First-principles data

When a Be–vacancy defect pair (Be_B–Vac_N) in h-boron nitride (space group P63/mmc, No. 194) (at the measured lattice, charge -1, spin 1/2, about C2v symmetry, nucleus: N with 3 B at 1.46 to 1.52 Å, 1.52 Å from the atom with the most spin, mean of 2 alike) is calculated with HSE06, the isotropic part of the nitrogen-14 hyperfine tensor is -2.57 MHz, the ¹⁴N anisotropic hyperfine constant b (A∥ = a + 2b) is 0.61 MHz, the quadrupolar coupling constant CQ for nitrogen-14 is 1.07 MHz, the EFG asymmetry parameter η is 0.10, the net unpaired spin inside the atomic Voronoi polyhedron is 0.010 electrons and the spin-up minus spin-down s occupation in the atom's PAW sphere is -0.001 electrons. When a Hf–Ti defect pair (Hf_Al–Ti_Al) in wurtzite aluminum nitride (space group P63mc, No. 186) (charge -1, spin 3/2, about C1 symmetry, nucleus: Al with 4 N at 1.85 to 1.92 Å, 2.93 Å from the atom with the most spin) is calculated with r2SCAN on HSE06 geometries (remark: the ground state is unsure; the isotropic part lacks core polarization), the ²⁷Al Fermi contact coupling A_iso is 1.15 MHz and the axial part b of the aluminum-27 hyperfine interaction (A∥ = A_iso + 2b) is 2.34 MHz.